First-principles data

Within LDA, F substituting for O in a sheet of CdH2O2 (1 in 14) (remark: doubtful: it includes the strain energy of another functional's geometry) is found to have a substitution energy of 0.90 eV.

Within rev-vdW-DF2, Bi substituting for Si in Hf2CSi in Pmn21 (1 in 8) (remark: doubtful: it includes the strain energy of another functional's geometry) is found to have a substitution energy of 1.05 eV.

Within r²SCAN, Sb substituting for Sn (site 1 of 2) in AuSn2 in Pbca (1 in 16) (remark: doubtful: it includes the strain energy of another functional's geometry) is found to have a substitution energy of 0.09 eV.

Within PBE+D4, Br_S (next to 1 Cd and 3 Zn) in Cd4 S3 Se3 Zn2 in P3m1 (1 of 9 replaced) (remark: doubtful: it includes the strain energy of another functional's geometry) is found to have a substitution energy of 0.83 eV.

Within PBEsol, Cu_Mg (site 1 of 2) in Mg1 S1 in P6₃mc (1 of 16 replaced) is found to have a substitution energy of 3.37 eV.

W_Nb in Bi1 Li2 Nb1 O6 in R3̄ (1 of 4 replaced) was studied in MS2 (remark: doubtful: it includes the strain energy of another functional's geometry), where its substitution energy equals 0.92 eV.

Zn_In (site 1 of 2) in Ga1 In1 P2 in R3m (1 of 8 replaced) was studied in LDA (remark: doubtful: it includes the strain energy of another functional's geometry), where its substitution energy equals 0.23 eV.

Within PBE, Al substituting for Si (next to 1 Pd, 3 Pt and 5 Ti) in Ti2PtPdSi2 in Pmn21 (1 in 8) is found to have a substitution energy of 0.70 eV.

As_Se in Sb4 Se1 Te5 in P2/m (1 of 4 replaced) was studied in PBEsol+D3 (remark: doubtful: it includes the strain energy of another functional's geometry), where its substitution energy equals 0.79 eV.

Ir_Pt in MnP-type PtSi (1 of 16 replaced) was studied in SevenNet-0 (machine-learned potential), where its substitution energy equals -0.20 eV.

Within PBEsol, In_Zn in Cd3 O4 Zn1 in P4̄3m (1 of 4 replaced) (remark: doubtful: it includes the strain energy of another functional's geometry) is found to have a substitution energy of -0.60 eV.

Within SCAN, In_Ge in Ge1 Sb2 Te4 in R3m (1 of 4 replaced) (remark: doubtful: it includes the strain energy of another functional's geometry) is found to have a substitution energy of -0.49 eV.